Computed values

We ran r2SCAN+U on FrFeSn₂O₆ (Cm) and found that its density is 5.43 g/cm³ and its energy above competing phases is 34 meV/atom.
We ran DFT (r2SCAN) on UVB4 (Pbam) (remark: the crystal is unstable) and found that its energy given off in reacting with ice is 2.72 eV per molecule.
We ran DFT (r2SCAN) on YScMn4 (F-43m) and found that its volume is 19 Å³ per atom.
We ran DFT (r2SCAN) on Sc2Pt3Ga (P-3m1) and found that its net magnetic moment is 0.0 μB per atom.
We ran hybrid DFT (HSE06) on Cs₂Na₂SiSe₄ (Ibam) and found that its calculated band gap is 3.1 eV.
We ran DFT (r2SCAN) on SrHgSn (P3m1) and found that its volume is 31 Å³ per atom.
We ran PBE0 on BPO4 (C2221) and found that its formation energy is -2.4 eV per atom.
When LiBa₂TiN₃ (P4/nmm) is calculated with DFT (r2SCAN), the formation energy is -1.0 eV per atom.